DFT results

Formula, Symmetry, Functional, Remark, Mixing energy relative to CuMnGaS3 and CuMnGaSe3 in the Cm structure [meV/atom]
Cu1 Ga1 Mn1 S2 Se1, #1, N12, not the ground state; doubtful: it includes the strain energy of another functional's geometry, 1.491